Simulation summary

With r²SCAN, we obtain for a (101)-oriented surface of Ba-Rh-Pd-Ga compound Ba<sub>2</sub>RhPdGa (P4/nmm) (8.5-Å-thick slab) an electronic DOS in a window of about ±0.2 eV centered on the Fermi energy of 0.545 states/eV per atom.
Calculations on a (100)-oriented surface of Sr-Au-Zn-Sn compound SrAu<sub>2</sub>ZnSn (I-4m2) (4.4-Å-thick slab) with DFT-LDA (remark: doubtful: it includes the strain energy of another functional's geometry) yield a surface energy of 1.14 J m-2.
With GGA-PBEsol, we obtain for the scandium hafnium manganese telluride Sc<sub>3</sub>Hf<sub>3</sub>MnTe<sub>2</sub> (P-62m) a formation energy from the elements of -0.59 eV per atom.
Calculations on the Pd-Au compound Pd<sub>4</sub>Au<sub>3</sub> (Immm) with HSE (remark: doubtful: it includes the strain energy of another functional's geometry) yield a formation energy from the elements of -0.11 eV per atom.
Calculations on Cl<sub>Se</sub> (site 3 of 3) in TaPtSSe<sub>3</sub> (P3m1) (on 1 of 12 sublattice sites) with rev-vdW-DF2 (remark: doubtful: it includes the strain energy of another functional's geometry) yield a ΔE<sub>sub</sub> of 0.11 eV.
Calculations on an atomically thin sheet of niobium telluride Nb<sub>3</sub>Te<sub>2</sub> (I4/mmm) (1 layer thick) with vdW-DF3-opt2 yield a calculated band gap E<sub>g</sub> of 0.00 eV.
With DFT-LDA, we obtain for neutral H<sub>i</sub> in Sc-Pt-Zn compound Sc<sub>2</sub>Pt<sub>9</sub>Zn (P4/mmm) (24-atom supercell, elemental reference states) (remark: doubtful: it includes the strain energy of another functional's geometry) a formation energy E<sub>f</sub> of -0.12 eV.
With r²SCAN+SOC, we obtain for Cd<sub>Mg</sub> (next to 3 Mg, 3 Pd and 1 Zn) in Mg-Pd-Zn compound Mg<sub>6</sub>Pd<sub>2</sub>Zn (P-3m1) (on 1 of 24 sublattice sites) an electronic DOS in a window of about ±0.4 eV centered on the Fermi energy of 0.282 states/eV per atom.
With r²SCAN, we obtain for Sn3GeSi2 (Cm) a calculated largest eigenvalue gap in the neighborhood of the Fermi level of 0.319 eV and a calculated E<sub>LUMO</sub> − E<sub>HOMO</sub> of 0.319 eV.
With PBEsol+DMFT, we obtain for a neutral P-on-Cu antisite (site 2 of 2) in MgCu2P2O8 (P1) (26-atom cell) a maximum long-time d-shell magnetic moment in the paramagnetic phase of 0.890 μB and a largest instantaneous d-electron local moment of 0.951 μB.
With PBEsol+DMFT, we obtain for Si<sub>As</sub> (site 3 of 3) in calcium titanium nickel arsenide Ca<sub>2</sub>TiNi<sub>3</sub>As<sub>4</sub> (C222) (on 1 of 12 sublattice sites) a maximum long-time d-shell magnetic moment in the paramagnetic phase of 0.165 μB and a largest instantaneous d-electron local moment of 1.645 μB.
With DFT-LDA, we obtain for a (010)-oriented surface of V-Co compound VCo<sub>5</sub> (Cmmm) (10.5-Å-thick slab) (remark: doubtful) an electronic DOS in a window of about ±0.2 eV centered on the Fermi energy of 1.436 states/eV per atom, a spin polarisation of the electronic states near the Fermi level of -34.64 % and a largest local spin magnetic moment μ<sub>spin</sub> of 1.057 μB.
As measured, bulk BaSnO3 (perovskite, Pm-3m) has a band gap of 3.1 eV. With r²SCAN+D3(BJ), we obtain for a (11-20)-oriented surface of barium tin oxide BaSnO<sub>3</sub> (R-3) (11.4-Å-thick slab) a calculated band gap E<sub>g</sub> of 3.16 eV.
With r²SCAN+SOC, we obtain for MgCu2SiS2Se2 (Fmm2) a calculated largest eigenvalue gap in the neighborhood of the Fermi level of 1.661 eV and a calculated E<sub>LUMO</sub> − E<sub>HOMO</sub> of 1.661 eV.
With vdW-DF2, we obtain for an atomically thin sheet of copper molybdenum chloride Cu<sub>2</sub>MoCl<sub>6</sub> (R3) (1 layer thick) a net magnetization of 0.22 Bohr magnetons per atom.
With HSE06+D3(BJ), we obtain for an atomically thin sheet of SbBO<sub>3</sub> (P-1) (1 layer thick) a calculated minimum direct band gap of 5.177 eV and a hole effective mass (harmonic mean over directions) of 0.863 mₑ.
Calculations on the calcium ruthenium copper silicide CaRuCuSi<sub>2</sub> (I-4m2) with r²SCAN+SOC yield an electronic DOS in a window of about ±0.2 eV centered on the Fermi energy of 0.519 states/eV per atom.
Calculations on Ge substituting for As (next to 1 Al and 3 Ga) in Ga2Al2N3As (P1) (1 in 4) with r²SCAN yield a ΔE<sub>sub</sub> of 0.92 eV.
With r²SCAN, we obtain for O<sub>P</sub> (site 5 of 5) in Ga<sub>5</sub>Al<sub>3</sub>P<sub>5</sub>As<sub>3</sub> (Pm) (on 1 of 10 sublattice sites) a calculated E<sub>LUMO</sub> − E<sub>HOMO</sub> of 0.020 eV.
Calculations on a neutral Zn vacancy (site 2 of 2) in Mg3Cd3Zn2S8 (P-4) (32-atom cell) with r²SCAN+SOC (remark: doubtful: the cell, or its vacuum, may be too small for this result) yield a calculated largest eigenvalue gap in the neighborhood of the Fermi level of 1.759 eV and a calculated E<sub>LUMO</sub> − E<sub>HOMO</sub> of 0.501 eV.
Calculations on Li<sub>Pd</sub> (site 1 of 3) in Ca-La-Pd compound Ca<sub>3</sub>La<sub>3</sub>Pd<sub>4</sub> (C2) (on 1 of 12 sublattice sites) with AM05 yield an electronic DOS in a window of about ±0.4 eV centered on the Fermi energy of 0.800 states/eV per atom.
With HSEsol, we obtain for the (100) surface of BaMg2AgSi (I4mm) (9.1 Å film) a vacuum work function of 3.04 eV.
Calculations on LaAg4Zn (F-43m) with r²SCAN yield an electronic DOS in a window of about ±0.4 eV centered on the Fermi energy of 0.440 states/eV per atom.
With DFT-LDA, we obtain for a (001)-oriented surface of Ca-Ag-Sn compound CaAg<sub>2</sub>Sn (Pmmn) (10.6-Å-thick slab) (remark: doubtful: it includes the strain energy of another functional's geometry) a surface energy of 0.79 J m-2.
With OFR2, we obtain for neutral Cu<sub>i</sub> in La<sub>3</sub>SO<sub>3</sub> (R-3) (28-atom simulation cell) a calculated largest eigenvalue gap in the neighborhood of the Fermi level of 2.302 eV and a calculated E<sub>LUMO</sub> − E<sub>HOMO</sub> of 0.000 eV.
With SOGGA, we obtain for a (001)-oriented surface of Ta-Pt-Ni compound TaPt<sub>3</sub>Ni (C2/c) (8.9-Å-thick slab) a vacuum work function of 5.18 eV.
Calculations on the (100) surface of Mg2CdS2Se (Cmc21) (12.3 Å film) with r²SCAN yield a surface energy of 0.61 J m-2.
Calculations on a (010)-oriented surface of Fe-Pd-Cu compound FePd<sub>3</sub>Cu (Cmcm) (8.9-Å-thick slab) with HSE yield a calculated band gap E<sub>g</sub> of 0.00 eV.
Calculations on neutral Ta<sub>As</sub> (8-fold site) in tantalum arsenide TaAs<sub>2</sub> (C2/m) (Ta-rich environment, 36 atoms per supercell) with GGA-PBEsol yield a formation energy E<sub>f</sub> of 2.48 eV.
Calculations on a (010)-oriented surface of Au-Bi compound AuBi (Fddd) (9.1-Å-thick slab) with r²SCAN+SOC (remark: doubtful) yield an electronic DOS in a window of about ±0.2 eV centered on the Fermi energy of 0.515 states/eV per atom.
Calculations on InAsO4 (I41/amd) with GGA-PBEsol yield a Debye temperature derived from elastic moduli of 450.0 K.
Calculations on a sheet of ZrTeS4 (C2/m) (1 layer) with r²SCAN+D3(BJ) yield an energy of cleavage of 0.31 J m-2.